DFT results

TlBr5 (Cm) | r2SCAN+rVV10 | hole DOS effective mass: 2.0 mₑ | effective density of states in the valence band at room temperature: 6.9e+19 cm^-3 | E(VB) − E(VB−1): 0.37 eV
C12H8CdN10S2 (Aea2) | r2SCAN+rVV10 | hole DOS effective mass: 15 mₑ | effective density of states in the valence band at room temperature: 1.4e+21 cm^-3 | E(VB) − E(VB−1): 0.00 eV
Ba7Ir6O19 (C2/m) | hybrid DFT (HSE06) | hole DOS effective mass: 8.6 mₑ | effective density of states in the valence band at room temperature: 6.4e+20 cm^-3
germanium telluride (Pnma) | r2SCAN+rVV10 | hole DOS effective mass: 0.49 mₑ | effective density of states in the valence band at room temperature: 8.7e+18 cm^-3 | E(VB) − E(VB−1): 0.24 eV
In3SiF7 (Cm) | r2SCAN+rVV10 | hole DOS effective mass: 4.4 mₑ | effective density of states in the valence band at room temperature: 2.3e+20 cm^-3 | E(VB) − E(VB−1): 0.46 eV
GaTaOBr4 (C2) | r2SCAN+rVV10 | hole DOS effective mass: 1.0 mₑ | effective density of states in the valence band at room temperature: 2.6e+19 cm^-3 | E(VB) − E(VB−1): 0.90 eV
HfTiS6 (Pm) | r2SCAN+rVV10 | hole DOS effective mass: 1.8 mₑ | effective density of states in the valence band at room temperature: 6e+19 cm^-3 | E(VB) − E(VB−1): 0.02 eV
C5H5N2NaO4 (P-1) | r2SCAN+rVV10 | hole DOS effective mass: 4.3 mₑ | effective density of states in the valence band at room temperature: 2.2e+20 cm^-3 | E(VB) − E(VB−1): 0.06 eV
C26H36N4O8Zn (P-1) | r2SCAN+rVV10 | hole DOS effective mass: 5.0 mₑ | effective density of states in the valence band at room temperature: 2.8e+20 cm^-3 | E(VB) − E(VB−1): 0.08 eV
Tl2GeO3 (Cmc2_1) | r2SCAN+rVV10 | hole DOS effective mass: 3.1 mₑ | effective density of states in the valence band at room temperature: 1.3e+20 cm^-3 | E(VB) − E(VB−1): 0.00 eV
CoHfCl6 (C2/c) | r2SCAN+U+rVV10 | hole DOS effective mass: 15 mₑ | effective density of states in the valence band at room temperature: 1.4e+21 cm^-3 | separation of the two highest valence bands in the VBM spin channel: 0.00 eV
CoBrF (C2/m) | r2SCAN+U+rVV10 | hole DOS effective mass: 2.9 mₑ | effective density of states in the valence band at room temperature: 1.3e+20 cm^-3 | separation of the two highest valence bands in the VBM spin channel: 0.13 eV
Ba(NH3)2Se2 (P-1) | r2SCAN+rVV10 | hole DOS effective mass: 4.1 mₑ | effective density of states in the valence band at room temperature: 2.1e+20 cm^-3 | E(VB) − E(VB−1): 0.33 eV
CoGeOS (P21/m) | r2SCAN+rVV10 | hole DOS effective mass: 1.6 mₑ | effective density of states in the valence band at room temperature: 5e+19 cm^-3 | separation of the two highest valence bands in the VBM spin channel: 0.08 eV
SbS2 (C2/m) | r2SCAN+rVV10 | hole DOS effective mass: 0.91 mₑ | effective density of states in the valence band at room temperature: 2.2e+19 cm^-3 | E(VB) − E(VB−1): 0.07 eV
V2Cl3F (C2/m) | r2SCAN+U+rVV10 | hole DOS effective mass: 18 mₑ | effective density of states in the valence band at room temperature: 1.9e+21 cm^-3 | separation of the two highest valence bands in the VBM spin channel: 0.05 eV
ZnSb2F8 (C2/m) | r2SCAN+rVV10 | hole DOS effective mass: 6.3 mₑ | effective density of states in the valence band at room temperature: 4e+20 cm^-3 | E(VB) − E(VB−1): 0.23 eV
AuPSe (Pca21) | r2SCAN+rVV10 | hole DOS effective mass: 1.4 mₑ | effective density of states in the valence band at room temperature: 4.2e+19 cm^-3 | E(VB) − E(VB−1): 0.37 eV
SrH2Cl2 (C2/m) | r2SCAN+rVV10 | hole DOS effective mass: 4.9 mₑ | effective density of states in the valence band at room temperature: 2.7e+20 cm^-3 | E(VB) − E(VB−1): 0.22 eV
CuMnP2S6 (C2) | r2SCAN+rVV10 | hole DOS effective mass: 5.0 mₑ | effective density of states in the valence band at room temperature: 2.8e+20 cm^-3 | separation of the two highest valence bands in the VBM spin channel: 0.05 eV
AuPS2 (Cm) | r2SCAN+rVV10 | hole DOS effective mass: 1.5 mₑ | effective density of states in the valence band at room temperature: 4.4e+19 cm^-3 | E(VB) − E(VB−1): 0.69 eV
Fe2VS3 (P2_1/m) | r2SCAN+rVV10 | hole DOS effective mass: 2.8 mₑ | effective density of states in the valence band at room temperature: 1.1e+20 cm^-3 | separation of the two highest valence bands in the VBM spin channel: 0.15 eV
C10H8N2O8Se2V2 (P-1) | r2SCAN+rVV10 | hole DOS effective mass: 11 mₑ | effective density of states in the valence band at room temperature: 8.8e+20 cm^-3 | separation of the two highest valence bands in the VBM spin channel: 0.00 eV
CdSb2F8 (C2/m) | r2SCAN+rVV10 | hole DOS effective mass: 7.5 mₑ | effective density of states in the valence band at room temperature: 5.1e+20 cm^-3 | E(VB) − E(VB−1): 0.21 eV